OH-terminated SiO₂(101) (α-cristobalite, single silanols, 4.9 OH nm⁻²), etch step (*CH2)SiF(CH3)2 + HF(g) → *CH3 + SiF2(CH3)2(g) (HF breaking the last Si-C back bond), periodic slab with a lateral area of 1.63 nm²; r²SCAN+rVV10; Si-F distance at the transition state (a bond that the reaction forms): 1.90 Å; C-H distance at the transition state (a bond that the reaction forms): 1.30 Å; fluorine–hydrogen separation in the transition state for the bond that breaks: 1.24 angstrom; silicon–carbon separation in the transition state for the bond that breaks: 2.11 angstrom; lower limit on the imaginary-mode frequency νi at the saddle point: 765 cm-1
hydrogen-terminated germanium (111) with one Ge-H bond per top-layer atom, etch step (*Ge)Si(OH)3 + HF(g) → *GeH + SiF(OH)3(g) (HF breaking the last Si-Ge back bond), periodic slab with a lateral area of 1.25 nm²; r²SCAN+rVV10; Si-F distance at the transition state (a bond that the reaction forms): 2.09 Å; Ge-H distance at the transition state (a bond that the reaction forms): 1.79 Å; fluorine–hydrogen separation in the transition state for the bond that breaks: 1.27 angstrom; silicon–germanium separation in the transition state for the bond that breaks: 2.72 angstrom; lower limit on the imaginary-mode frequency νi at the saddle point: 852 cm-1